DFT results

nitrogen on the oxygen site with added hydrogen near the interface of a-Al2O3 on a-InGa3Zn2O8, 2.5 Å deep in a-InGa3Zn2O8, measured from interface 1 by HISS (remark: one site in one model; shallow levels aren't counted; the passivant doesn't stay bonded at the defect; includes a wider rearrangement of the stack; a more oxidized form may be more stable) => stable charge state at the VBM of amorphous InGa3Zn2O8 6 e, q at EF = E_CBM of amorphous InGa3Zn2O8 0.00 e
V_O with added N near the a-HfO2/a-InGa3Zn2O8 interface, 5.8 Å deep in a-HfO2, measured from interface 1 by TASK (remark: one site in one model; shallow levels aren't counted; the defect moves or rebonds away from this site; includes a wider rearrangement of the stack; a more oxidized form may be more stable) => stable charge state at the VBM of amorphous InGa3Zn2O8 5 e